First-principles data

According to HSE06-D3(BJ)//r2SCAN+rVV10, the reaction Ga* + 3 F* + Htfac(g) → Ga vacancy + GaF2(tfac)(g) + HF(g) (tfac = trifluoroacetylacetonate) at a top Ga atom (originally bonded to 3 F and 2 O) on fluorinated β-Ga2O3(010), with 11.6 F per nm² (1.37 nm² cell) (remark: r2SCAN+rVV10 missed its lab check on which materials etch; the surface is metastable, as it has a lower form) has an overall reaction energy per atom removed of 3.44 eV.

According to ωB97M-V//r2SCAN+rVV10, the reaction Ni* + 2 Cl* + THF(g) → Ni vacancy + NiCl2(THF)(g) at a top Ni atom (originally bonded to 5 Cl) on NiCl2(10-14) surface (1.44 nm² cell) (remark: not checked against measurements) has an overall reaction energy per atom removed of 2.37 eV.

According to rev-vdW-DF2//r2SCAN+rVV10, the reaction Zn* + 2 F* + TMEDA(g) → Zn vacancy + ZnF2(TMEDA)(g) (TMEDA = tetramethylethylenediamine) at a top Zn atom (originally bonded to 4 F and 1 O) on fluorinated wurtzite ZnO(10-10), with 11.9 F per nm² (1.34 nm² cell) (remark: not checked against measurements; the surface is metastable, as it has a lower form) has an overall reaction energy per atom removed of 0.58 eV.

At the r2SCAN+rVV10 level, the reaction Ga* + 3 F* + 2 SiCl4(g) → GaFCl2(g) + 2 SiFCl3(g) at the added Ga atom (originally bonded to 6 F) on GaF3(01-12) slab with one more GaF3 unit (2.01 nm² cell) (remark: this method missed its lab check on which materials etch) shows an overall reaction energy per atom removed of 1.12 eV.

According to ωB97M-V//r2SCAN+rVV10, the reaction Sc* + 3 F* + HCOOH(g) → Sc vacancy + ScF2(HCOO)(g) + HF(g) at a top Sc atom (originally bonded to 5 F) on ScF3(100), fivefold site (1.62 nm² cell) (remark: r2SCAN+rVV10 missed its lab check on which materials etch; the vacancy's form may be peculiar to r2SCAN+rVV10) has an overall reaction energy per atom removed of 5.08 eV.

At the r2SCAN+rVV10 level, the reaction Hf* + 4 F* + Hacnac(g) → Hf vacancy + HfF3(acnac)(g) + HF(g) (acnac = 4-iminopent-2-en-2-olate) at a top Hf atom (originally bonded to 6 F) on HfF4(100) surface (1.52 nm² cell) (remark: this method missed its lab check on which materials etch) shows an overall reaction energy per atom removed of 3.39 eV.

At the ωB97M-V//r2SCAN+rVV10 level, the reaction Sn* + 4 F* + HCOOH(g) → Sn vacancy + SnF3(HCOO)(g) + HF(g) at a top Sn atom (originally bonded to 6 F) on SnF4(001) (1.65 nm² cell) (remark: r2SCAN+rVV10 missed its lab check on which materials etch) shows an overall reaction energy per atom removed of 4.12 eV.

According to HSE06-D3(BJ)//r2SCAN+rVV10, the etch reaction CoCl2(s) + 2 HCOOH(g) → Co(HCOO)2(g) + 2 HCl(g) of periodic bulk crystal of CoCl2 (R-3m) (remark: only r2SCAN+rVV10 has a lab check's verdict) has an overall reaction energy per atom removed of 2.76 eV.